Calculated properties

## BaCoS₂O₈ (P-1)
r2SCAN+U results
rms displacement u_rms of Ba along [100] at T = 298 K: 0.129 Å
root mean square displacement (RMSD) of Ba along the crystallographic b axis at 298 K: 0.133 Å
rms displacement of Ba along c at 298 K: 0.096 Å
rms displacement u_rms of Co along [100] at T = 298 K: 0.106 Å
root mean square displacement (RMSD) of Co along the crystallographic b axis at 298 K: 0.098 Å
rms displacement of Co along c at 298 K: 0.093 Å

## ordered Ga₀.₅Al₀.₅BO₃ (R-3)
DFT-r2SCAN results
rms displacement of Ga along c at 298 K: 0.057 Å
root-mean-square displacement of gallium perpendicular to the c axis at 298 K: 0.055 Å
rms displacement of Al along c at 298 K: 0.058 Å
root-mean-square displacement of aluminum perpendicular to the c axis at 298 K: 0.055 Å
rms displacement of B along c at 298 K: 0.067 Å
root-mean-square displacement of boron perpendicular to the c axis at 298 K: 0.055 Å